Computed values

GGA-PBEsol gives the band of the bend of CH bonded to two C and Hf (mixed with the Si-O stretch of OH bonded to Si; the 4th highest in wavenumber of 5 such; 5 modes per cell) at the reacting site after the step O-Hf(C5H5)2Cl* + H2O → O-Hf(C5H5)2(OH)* + HCl (earlier: HfCp2Cl2 binds at O-H and loses Cl as HCl) on hydroxylated α-cristobalite SiO2(101) (single silanols, 4.9 OH/nm²) (1.6 nm² cell) (remark: such values missed their lab check in r2SCAN+rVV10; another conformer than in r2SCAN+rVV10; the product may have lower forms) an ω_harm (intensity-weighted mean) of 922 cm⁻¹.

HSE gives a Bi substitutional complexed with a Se substitutional in diamond cubic Si (charge 0, spin 1/2, about C3v symmetry, nucleus: Si with 4 Si at 2.36 Å, 3.66 Å from the atom with the most spin, mean of 6 alike) (remark: probably depends on the cell's size) a net spin within the atom's Voronoi cell of 0.013 electrons, a s-orbital spin population in the atom's PAW sphere of 0.002 electrons, a p-orbital spin population in the atom's PAW sphere of 0.001 electrons and an atomic d spin population ρ_d (PAW sphere) of 0.001 electrons.

r²SCAN with semicore states gives an O atom (bonded to 2 In and 2 Zn at 1.97 to 2.25 Å) in amorphous InZnO_x (In/Zn = 1/2) (defect-free, quenched sample 5) (remark: such values missed their lab check; a learned potential made the glass) a ¹⁷O quadrupole coupling constant (C_Q) of 1.74 MHz.

HSE06 on r²SCAN geometries gives a Zn atom (neighbours O at 1.94, 1.94 and 2.03 Å; H at 1.62 Å; nearest metal Ga at 2.84 Å; 1.62 Å from the defect) at an O vacancy holding one H (charge -1; as H on metal; the missing O was bonded to 3 In; nearest metals In at 1.7 Å, In at 1.7 Å, In at 2.2 Å, Zn at 3.1 Å and Zn at 3.3 Å) in amorphous InGaZnO4 of low density (4.75 g/cm³) (remark: such values missed their lab check; a learned potential made the glass; it may ionize in a larger cell; metals trap two of the electrons, and in HSE06 such forms are almost never as stable as charge +1) a ⁶⁷Zn NMR quadrupolar coupling parameter C_Q of 18.7 MHz and an EFG asymmetry parameter η of 0.36.

r²SCAN predicts that interstitial C near the interface between nitrided SiO2 and the polar faces of 4H-SiC (1.8 Å into the amorphous SiO2 from interface 1, the Si face, (0001), of 4H-SiC against nitrided SiO2, bonded to 1 C + 1 H at charge +2, bonded to 1 C + 2 Si at charge -2) (remark: one site in one model; one charge is only metastable; the defect moves or rebonds away from this site; the same calculation in HSE06 missed its lab check) has a thermodynamic transition level ε(0/-1) relative to the 4H-SiC valence band maximum of 2.88 eV.

r²SCAN on HSE06 geometries gives an Ir atom occupying a Zr lattice site in monoclinic ZrO2 (charge +2, spin 3/2, about C1 symmetry, nucleus: O with 1 Ir at 1.93 Å and 2 Zr at 2.14 Å, 1.93 Å from the atom with the most spin) a ¹⁷O quadrupole coupling constant of -5.04 MHz and a net spin within the atom's Voronoi cell of 0.130 electrons.

r²SCAN+rVV10//rev-vdW-DF2 gives solid Mn(C2H12B2N)2 (C2H12B2N has SMILES [BH3-][N+]([BH3-])(C)C) (molecular crystal, space group I-42d, 4 formula units per primitive cell) (remark: the same calculation in rev-vdW-DF2 missed its lab check on differences between like compounds; melting and decomposition are ignored) a log₁₀(P_sat/Pa) at 25 °C of -1.1, a log₁₀(P_sat/Pa) at 50 °C of 0.2, a log₁₀(P_sat/Pa) at 100 °C of 2.2, a log₁₀(P_sat/Pa) at 150 °C of 3.7 and a T_sub at a vapor pressure of 1 Torr of 370 K.

PBEsol on rescaled r²SCAN geometries predicts that a freestanding 1.25 nm (110) film of Al2Pt (Fm-3m) (6 atomic layers) (remark: this method missed its lab check on elements' work functions) has a workfunction ϕ of 4.61 eV.

r²SCAN+rVV10 on rev-vdW-DF2 geometries predicts that an ordered monolayer of the thiol C8H18S (R-SH → RS* + ½ H2, R = octyl) on Ta-terminated (0001) face of θ-TaN (5.38 molecules per nm², 2 per cell) (remark: not checked against measurements; the uncoated surface has a lower, rebuilt form) has a ΔE_rxn per molecule (vs uncoated surface + gas, negative if favourable) of -3.46 eV.

r²SCAN predicts that an ordered alloy with Co substituting for 1 of 8 Ti atoms in TiN (Fm-3m) (neutral Ti7CoN8 cell of symmetry Fm-3m, in tension along [100], other stresses relaxed) has a d(Co–N) of the most stretched bond at tensile strain ε = 12.5% of 2.506 Å, a d(Co–N) of the most stretched bond at tensile strain ε = 15% of 2.576 Å, a d(Co–N) of the most stretched bond at tensile strain ε = 17.5% of 2.650 Å and a d(Co–N) of the most stretched bond at tensile strain ε = 20% of 2.722 Å.

ωB97X-D3(BJ) predicts that the gas-phase ligand exchange CoCp2 + Al(CH3)3 → Co(CH3)Cp + Al(CH3)2Cp has a Co–C interatomic distance for the bond that reacts in the first reactant of 2.08 Å, a Mayer bond order of the first reactant's reacting cobalt–carbon bond of 2.18, a Hirshfeld charge q_Co in reactant 1 of 0.12 e, a length of the reacting Al–C bond in the second reactant of 1.96 Å, an Al-C Mayer BO (reacting bond, reactant 2) of 1.05 and a charge on the aluminum centre in the second reactant by Hirshfeld partitioning of 0.59 e.

HSE gives Ru on Zr's site in PbZrO3 (Pbam) (with the pure elements as reservoirs) (remark: a hybrid suits this metal reservoir poorly; not checked against measurements) a formation energy at the VBM for charge state -1 of 10.06 eV, a formation energy at the VBM for charge state -2 of 12.72 eV and a formation energy at the VBM for charge state -4 of 19.48 eV.

r²SCAN predicts that heavily doped AlAs (F-43m) with 1.56% substitution of Al by Ge ([Ge] = 3.4×10²⁰ cm⁻³) (periodic array of neutral dopants, at the undoped r2SCAN lattice, no spin-orbit coupling) (remark: not checked against measurements; one dopant per cell can't show mixed charge states) has a number of mobile carriers per dopant in the bands of the host of 0.00.

harmonic transition-state theory on rev-vdW-DF2 gives the reaction cyclo[C(O)CH2CH2CCHCH2CH2CH]* + O* → cyclo[C(O)CCH2CH2CHCCH2CH2]* + OH* on Pt(111) (remark: this method missed its lab check on barriers) a log10(k_f/s⁻¹) at 200 °C, per site at unit coverages of 3.4, a log10(k_f/s⁻¹) at 300 °C, per site at unit coverages of 5.1, a log10(k_f/s⁻¹) at 400 °C, per site at unit coverages of 6.3 and a log₁₀(k_−1/s⁻¹), reverse step, per site with θ = 1 for each reacting adsorbate, T = 300 °C of 4.1.

DD-RSH-CAM gives an Ag interstitial in CdI2-type HfS2 (remark: a lower state may be missing; this method missed its lab check) a maximum stable charge state, q_max of 1 e and a lower limit of the stable charge states of 0.00 e.

HSE06 + transition-state theory with r²SCAN prefactors gives interstitial H in amorphous In-Ti-O with an In/Ti atomic ratio of 5/1 (155-atom sample no. 4) (remark: a learned potential made the glass; the activation energy is too high, to judge by measurements on In-Ga-Zn oxides) a log₁₀(D / cm² s⁻¹) in charge state +1 at 100 °C of -15.0, a log₁₀(D / cm² s⁻¹) in charge state +1 at 200 °C of -12.1, a log₁₀(D / cm² s⁻¹) in charge state +1 at 300 °C of -10.3 and a log₁₀(D / cm² s⁻¹) in charge state +1 at 400 °C of -9.0.